Computed values

formula, case, method, remark, result
AlMe2Cl adsorbed on β-Si3N4(0001) with 6.0 F and 6.0 NH per nm², associative (non-dissociative) adsorption at 0.67 nm⁻², rev-vdW-DF2//r2SCAN+rVV10, not checked against measurements, adsorption energy (against half a free [AlMe2Cl]2 molecule) -0.11 eV
clean GaP(110), "reaction GaCH3(g) → GaCH3* (adsorption of a growth species), 1.25 nm² cell", HSE06-D3(BJ)//r2SCAN+rVV10, not checked against measurements, adsorption energy (negative if bound) -2.12 eV
AlCl₃ on amorphous SiO₂ with 4.1 Si-CH₃ groups/nm², associative (non-dissociative) adsorption at 0.69 nm⁻², HSE06-D3//r2SCAN+rVV10, "not checked against measurements; one small patch, and a learned potential made the glass", adsorption energy (against half a free Al2Cl6 molecule) -0.70 eV
clean AlN(0001)-2×2 with Al adatoms, "reaction InCH3(g) → InCH3* (adsorption of a growth species), 1.00 nm² cell", r2SCAN+rVV10, not checked against measurements, adsorption energy (negative if bound) -2.57 eV
"F(ads) on the (Al,Rh)-terminated (110) face of RhAl", "most favorable site, 1.3 F atoms nm⁻²", RPBE on rescaled rev-vdW-DF2 geometries, "the same calculation in rev-vdW-DF2 missed its lab check on pure metals; has an imaginary mode, so a lower structure may lie near", "adsorption energy (F taken from gaseous HF minus ½ H2, negative if exothermic) -0.74 eV"
AlCl₃ adsorbed on the clean InP(110) surface, associative (non-dissociative) adsorption at 0.68 nm⁻², rev-vdW-DF2//r2SCAN+rVV10, the same calculation in r2SCAN+rVV10 missed its lab check, adsorption energy (against half a free Al2Cl6 molecule) -1.50 eV
"AlMe3 adsorbed on fluorinated bixbyite In2O3(111), with 3.4 bridging F per nm²", associative (non-dissociative) adsorption at 0.56 nm⁻², RPBE-D3//r2SCAN+rVV10, "not checked against measurements; at best metastable, as a reacted form is lower in r2SCAN+rVV10", adsorption energy (against half a free Al2Me6 molecule) -1.00 eV
AlMe3 adsorbed on bare rutile TiO2(110), associative (non-dissociative) adsorption at 0.87 nm⁻², HSE06-D3//r2SCAN+rVV10, "not checked against measurements; partly dissociated, with a bond stretched by over 18%; depends on the slab's thickness; at best metastable, as a reacted form is lower in r2SCAN+rVV10", adsorption energy (against half a free Al2Me6 molecule) -1.21 eV